Calculated properties

interstitial C near the interface of SiO2 with the ±c faces of 4H-SiC, 4.5 Å into amorphous SiO2 from interface 2 (C face, (000-1), of 4H-SiC), bonded to 1 O + 1 Si at charge +2 and to 1 O + 2 Si at charge -2; TASK (remark: one site in one model; includes a wider rearrangement of the stack; not converged with the cell's size; the same calculation in HSE06 missed its lab check); effective correlation energy U_eff at charge state +1 0.35 eV
H interstitial near the SiO2/GaN(1-100) interface, z = 0.1 Å into a-SiO2 (z = 0 at interface 1), nearest bonded atoms 1 O at q = +1 and 1 Si at q = -1; TASK (remark: one site in one model; the H stays a proton, with its electrons on the stack's own atoms; its depth differs with its charge; the same calculation in HSE06 missed its lab check); effective correlation energy U_eff at charge state 0 -1.06 eV